Calculated properties

HISS predicts that Al3 O6 Y1 [R3] (+2.25% uniaxial strain parallel to [0001]) has a computed smallest direct gap of 8.295 eV, an energy relative to the unstrained cell of 4.460 meV/atom and a uniaxial stress, positive in tension of 6.775 GPa.

r2SCANh gives Cd3 Hg1 S1 Te3 [Pm] (under an applied pressure of 1.5 GPa) a computed smallest direct gap of 1.090 eV.

r²SCAN predicts that Ba4 Ca1 Te5 [I4/mmm] (under biaxial strain of +2.4% in the (110) plane, other dimensions fixed) has a computed smallest direct gap of 2.001 eV.

HSE06 gives LiNbO3-type MgTiO3 [R3c] a computed smallest direct gap of 5.306 eV. When MgTiO3 (geikielite, R-3) is measured, the band gap is 3.7 eV.

PBEsol gives vacancy-ordered double perovskite Cs2HfBr6 [Fm-3m] (relaxed from Fm-3m) a computed smallest direct gap of 3.192 eV.

HSE06 predicts that Ba1 Be1 Ca1 Sb2 [Cmc2_1] (under an applied pressure of 2 GPa) has a computed smallest direct gap of 0.722 eV.

HSE06 gives Be1 Cd2 Te3 [P3m1] ((0001) in-plane biaxial strain of +2.4%) a computed smallest direct gap of 1.921 eV.

LMBJ predicts that Ba2 O6 Pb1 Sn1 [C2/m] has a computed smallest direct gap of 1.381 eV.

sX-LDA predicts that Al2 As4 Ba2 Sr1 [C2/m] (same cell size and shape as Ba2CaAl2As4) has a computed smallest direct gap of 0.496 eV.

r²SCAN gives Lu2BiAsO8 [C2] a computed smallest direct gap of 1.925 eV.

PBEsol predicts that H2 Hf1 Se1 [R3m] ((0001) in-plane biaxial strain of -0.75%) has a computed smallest direct gap of 0.417 eV.

GW (G0W0 from r2SCAN) predicts that CdZn2PBr3 [Pm] has a computed smallest direct gap of 3.077 eV.